DFT results

Formula  Space group  Case  Method  Remark  Result
H2O2 on clean Rh(111)  -  intact molecule, surface coverage 1.01 nm^-2  r2SCAN+rVV10  this method missed its lab check; at best metastable, as a reacted form is lower in r2SCAN+rVV10  adsorption energy (negative if bound) -0.79 eV
α-cristobalite SiO2(101) surface with 4.9 single silanol groups/nm²  -  reaction O-H* + SiH3(NSi2H6) → O-SiH2(NSi2H6)* + H2 (first ligand exchange), simulation cell of area 1.63 nm²  r2SCAN+rVV10  -  length of the new Si-O bond in the product 1.64 Å
amorphous InGaZnO4  -  O atom (bonded to 2 In and 1 Ga; 3.14 Å from the defect) at an O vacancy holding one H (charge +1; as H on metal; the missing O was bonded to 1 In, 1 Ga and 1 Zn; nearest metals Zn at 2.0 Å, Ga at 2.0 Å, In at 2.5 Å, Ga at 2.7 Å and Ga at 3.1 Å)  r2SCAN meta-GGA  such values missed their lab check; a learned potential made the glass  quadrupole coupling C_Q of ¹⁷O 5.62 MHz; field-gradient asymmetry η 0.42
the gas-phase reaction TiBr4 + SiH4 → TiHBr3 + SiH3Br  -  -  transition-state theory on ωB97M-V//PBE0-D3(BJ)  not checked against measurements  log10 of the rate per molecule in s⁻¹ under 100 Pa of the co-reactant (200 °C) -10.2; log10 of the rate per molecule in s⁻¹ under 100 Pa of the co-reactant (300 °C) -7.8; log10 of the rate per molecule in s⁻¹ under 100 Pa of the co-reactant (400 °C) -6.1
W_4 cluster adsorbed on Cu(100)  -  no reaction with the surface  RPBE  the same calculation in r2SCAN+rVV10 missed its lab check  energy of the heaped or upright form less the flat-lying form 1.18 eV
surface step CH2C(C)CH2* + O* → CH2C(C)CH* + OH* on the (111) face of molybdenum  -  -  rev-vdW-DF2  -  C-H distance in the transition state (breaking bond) 1.45 Å; H-O distance in the transition state (forming bond) 1.27 Å; magnitude of the transition state's imaginary frequency (rigid slab) 1428 cm-1; net Bader charge on the adsorbate in the transition state -2.39 e; zero-point correction to the forward barrier -0.12 eV
ZnO  -  N-on-O substitution adjacent to a vacant Zn site, charge +1, spin 1, about C1 symmetry, nucleus: O with 4 Zn at 1.93 to 1.99 Å, 3.38 Å from the atom with the most spin  DD-PBE0 on HSE06 geometries  -  isotropic ¹⁷O hyperfine coupling a -3.26 MHz; axial ¹⁷O hyperfine coupling b (A∥ = a + 2b) -1.24 MHz; quadrupole coupling eQVzz/h of ¹⁷O -0.68 MHz; net spin on the atom (in its Voronoi cell) 0.013 electrons
gas-phase negative ion formation via e⁻ + SnI2 → SnI + I⁻  -  -  ωB97M-V//ωB97X-D3(BJ)  not checked against measurements  thermochemical threshold energy at 0 K -0.41 eV
trigonal Al3Pd2  P-3m1  0.2 atomic percent excess aluminum  PBEsol + transition-state theory with r2SCAN vibrations  the same calculation in r2SCAN missed its lab check on diffusion in compounds; a lower path may exist  Arrhenius activation energy at 300 °C of the net-transport (not tracer) diffusivity of Al (in the basal plane) 1.09 eV; log10 of the net-transport (not tracer) diffusivity of Al in cm²/s at 100 °C (in the basal plane) -17.1; log10 of the net-transport (not tracer) diffusivity of Al in cm²/s at 300 °C (in the basal plane) -11.8; log10 of the net-transport (not tracer) diffusivity of Al in cm²/s at 400 °C (in the basal plane) -10.4
clean alpha-Al2O3 (0001)  -  ordered monolayer of the carboxylic acid C13H26O2 (R-COOH → RCOO* + H*, R = dodecyl, H* on a surface anion)  BEEF-vdW on rev-vdW-DF2 geometries  not checked against measurements; a small difference, which magnifies errors  reaction energy per added molecule (on going from 2.56 to 3.41 per nm², negative if favourable) -3.2 eV; reaction energy per added molecule (on going from 3.41 to 5.11 per nm², negative if favourable) -1.6 eV
electron-induced dipolar dissociation of gaseous As(O)H into H⁻ and AsO⁺  -  -  ωB97M-V//ωB97X-D3(BJ)  not checked against measurements  thermochemical threshold energy at 0 K 10.04 eV
Zn/Hf co-substituted wurtzite AlN with cation-site fractions of 16.7% Zn and 16.7% Hf  -  (0001) film, -1% biaxial strain, one Al32Zn8Hf8N48 SQS, single-domain  r2SCAN+rVV10  -  clamped-ion piezoelectric constant e33 -0.65 C/m²; internal-strain part of the piezoelectric constant e33 2.51 C/m²; clamped-ion elastic constant C33 433 GPa
pair of neutral Ni and Zr atoms in vacuum  -  lowest-energy electronic state found  scalar-relativistic r2SCAN  -  energy of the next electron configuration found above the lowest (1.1 Å apart) 0.23 eV; energy of the next electron configuration found above the lowest (1.2 Å apart) 0.07 eV; energy of the next electron configuration found above the lowest (1.3 Å apart) 0.02 eV; energy of the next electron configuration found above the lowest (1.4 Å apart) 0.02 eV; energy of the next electron configuration found above the lowest (1.5 Å apart) 0.08 eV; energy of the next electron configuration found above the lowest (1.6 Å apart) 0.19 eV
reaction W((CH3)3CN)2(N(CH3)2)2(g) + H2(g) → W(s) + 2 CH3C(CH2)CH3(g) + 2 CH3NCH2(g) + 2 NH3(g)  -  -  r2SCAN+rVV10//rev-vdW-DF2  this method missed its lab check, putting depositions too far uphill  electronic reaction energy 2.78 eV; reaction free energy with each gas at 1 bar (200 °C) -0.56 eV; reaction free energy with each gas at 1 bar (300 °C) -1.22 eV; reaction free energy with each gas at 1 bar (400 °C) -1.87 eV
polar orthorhombic (Pca21) Hf0.5Zr0.5O2 with Ge on 6.25% of the cation sites  -  (001) film at -1% biaxial strain, one quasi-random Hf15Zr15Ge2O64 cell  r2SCAN+rVV10  -  mean Born effective charge of Ge 4.44 e; mean Born effective charge of Hf 5.24 e; mean Born effective charge of Zr 5.31 e; mean Born effective charge of O -2.61 e
GaN  -  Ge-on-Ga substitution adjacent to a vacant Ga site, charge -1, spin 1/2, about Cs symmetry, nucleus: N with 3 Ga at 1.85 to 1.86 Å, 3.49 Å from the atom with the most spin, mean of 2 alike  PBEsol on HSE06 geometries  -  isotropic ¹⁴N hyperfine coupling a 5.88 MHz; axial ¹⁴N hyperfine coupling b (A∥ = a + 2b) 4.76 MHz; quadrupole coupling eQVzz/h of ¹⁴N -1.63 MHz; net spin on the atom (in its Voronoi cell) 0.104 electrons
Hf(OMe)4 adsorbed on diamond(100)-(2×1), with one H on each dimer atom  -  intact molecule, surface coverage 0.99 nm^-2  r2SCAN+rVV10  -  net Bader charge on the adsorbate -0.02 e; vacuum level shift on adsorption -0.53 eV
Mg in place of Ga with additional H near the interface of amorphous SiO2 atop amorphous InGaZnO4 in model 2  -  in the amorphous InGaZnO4, 3.9 Å away from interface 1  r2SCAN meta-GGA  one site in one model; a metastable level in HSE06; the glass itself may hold the carrier; the same calculation in HSE06 missed its lab check  transition level above valence band of amorphous InGaZnO4 (+2/+1) 0.46 eV
gas-phase reaction GaH3(NH3) → GaH3 + NH3  -  -  a collision-limit estimate on PBE0-D3(BJ)  not checked against measurements  log10 of an upper bound on the high-pressure rate constant in s⁻¹ (200 °C) 7.2; log10 of an upper bound on the high-pressure rate constant in s⁻¹ (300 °C) 8.8; log10 of an upper bound on the high-pressure rate constant in s⁻¹ (400 °C) 9.9
hydrogen-terminated silicon (111) with one Si-H bond per top-layer atom  -  etch step (*Si)Si(OH)3 → *Si(OH) + Si(OH)2(g) (Si(OH)2 leaving), in-plane cell area of 1.15 nm²  r2SCAN+rVV10  the saddle covers only part of the step  Si-O distance at the transition state (a bond that the reaction forms) 1.82 Å; Si-O distance at the transition state (a bond that the reaction breaks) 1.85 Å; Si-Si distance at the transition state (a bond that the reaction breaks) 2.59 Å
adsorbate-free Co (0001) facet  -  Cl atom (bonded to 3 Co of the surface) of the adsorbed product of the step MoOCl4 → MoOCl3* + Cl*, coverage = 1.19/nm2  RPBE ΔSCF on r2SCAN+rVV10 geometries  not checked against measurements; the product may have lower forms  core-level Cl 2p3/2 binding-energy shift (relative to Cl bonded to Mo in gaseous MoOCl4, after adding the adsorbate-free surface's work function) -2.27 eV
oxygen vacancy in amorphous mixed In–Zn oxide, metal ratio In:Zn = 2:1  -  O site adjacent to 4 × In, average of 5 such sites  HSE06 hybrid DFT  a learned potential made the glass; not checked against measurements  lowest single-hop barrier (charge +2, the vacancy moves) 0.67 eV
aqueous cleavage of the Zn-O bond of Zn(OH)(H2O)2-OZn(OH)(H2O)2 (a cluster model of an oxide of In, Ga, Zn or Sn, such as IGZO or ITO) by acetic acid  -  3 additional explicit H₂O, etchant at 1 mol L⁻¹, path starting with binding of the new group at the metal center  LC-ωPBE-D3(BJ)/SMD//B3LYP-D4  this method missed its lab check; the metal has fewer neighbors than in many solids, so may react far more easily than its film; the metal may hold too few waters; ωB97M-V's barriers on metals are below measured ones; forms with a further bridge, which can be much lower, were left out  Gibbs energy barrier at 25 °C (largest rise from the reactants or any minimum reached first) 26.6 kJ/mol; log10 of the Eyring rate per bond in s⁻¹ (25 °C, 1 mol/L of etchant) 8.1
interstitial sulfur just below the iridium (111) surface  -  S coverage of 1.7 atoms/nm², most favorable site 2.15 to 4.3 Å beneath the surface  rev-vdW-DF2  a host atom moved far off its site  vibrational frequency of S in the fixed host (lowest of three modes) 313 cm⁻¹; vibrational frequency of S in the fixed host (middle of three modes) 321 cm⁻¹; vibrational frequency of S in the fixed host (highest of three modes) 466 cm⁻¹